PET-OMat-S (machine-learned potential) gives a neutral silicon vacancy (VSi) (site 2 of 4) in WMo₃Si₈ [C2/m, No. 12] (36-atom cell, chemical potentials of the pure elements) a defect formation enthalpy ΔHf of 2.21 eV.

PET-OMat-S (machine-learned potential) gives Re₃Co [P6₃/mmc, No. 194] a formation energy of -0.07 eV/atom.